Computed values

According to TM, Fe₅Ga₂Si (I4/mmm) (biaxial ε∥ = +1.5%, (001) plane) has a density of states within about 0.2 eV of the Fermi level of 0.610 states/eV per atom, a spin polarisation near the Fermi level of 64.61 % and a largest spin moment on one atom of 2.115 μB.
At the LDA level, Rh₈Cu (I4/mmm) (under 12 GPa) shows a density of states within about 0.2 eV of the Fermi level of 1.590 states/eV per atom.